Calculated properties

beta-tin(II) tetraborate by DFT-PBEsol → bulk modulus 138 GPa
TcGa₇Cu₈O₁₆ (P1) by DFT (r2SCAN) → bulk modulus 106 GPa